Computed values

r²SCAN+rVV10 shifted to the HSE06 gap gives NaSr₂AcS₄ in P2/m a refractive index n at 40° from [100] (λ = 589 nm) of 2.19, an index of refraction along b at a wavelength of 589 nm of 2.21 and a n (λ = 589 nm, E at 21° to c) of 2.24.